Calculated properties

amorphous InGaZnO4 of low density (5.53 g/cm³), O vacancy holding one H (charge 0; as H on metal; the missing O was bonded to 1 In, 1 Ga and 2 Zn; nearest metals Ga at 1.9 Å, Zn at 2.0 Å, In at 2.2 Å, Zn at 2.7 Å and Ga at 3.5 Å) by HSE06 (remark: not checked against measurements; a learned potential made the glass; it may ionize in a larger cell) → excess energy over the mean of the next higher and next lower charge states (positive means never the ground state) 0.32 eV
Ti at the Σ3 (112)[1-10] symmetric tilt grain boundary in fcc Cu, substituting for Cu, 6.39 solute atoms per nm² by r2SCAN (remark: the solute changed the boundary's structure) → shortest titanium-copper distance 2.49 Å, smallest distance between two Ti atoms 2.53 Å, Bader-analysis charge state of the titanium solute (negative = electrons gained) 1.12 e, expansion normal to the boundary relative to the clean boundary 0.23 Å